Calculated properties

CaIn2Ge2 (calcium indium germanide) (#164), (11-20) slab, 4.4 Å thin film / r2SCAN+D3(BJ)-ATM / calculated band gap 0.6 eV
Ca6ZnAl intermetallic (#139), (100) slab, 7.9 Å thin film / WC / calculated band gap 0.0 eV
SrRh2Sn2 intermetallic (#129) / r2SCAN meta-GGA / calculated band gap 0.0 eV
La6GeTe3S2 (C2/m), (010) surface, 19.3 Å film / DFT-LDA / calculated band gap 0.0 eV
Zr4CoPd intermetallic (#124) / DFT-LDA / calculated band gap 0.0 eV
Sr2SH2 (#164) / DFT-LDA / calculated band gap 1.6 eV
MnS6F2 (#12) / HSE06+D3 (remark: not the ground state) / calculated band gap 2.5 eV
rutile-type CaCl2 (101) surface, 3.5 Å thin film / HSEsol / calculated band gap 5.7 eV [experimental value: bulk CaCl2 (Pnnm): band gap 10.5 eV (single crystal, XPS and quantum yield)]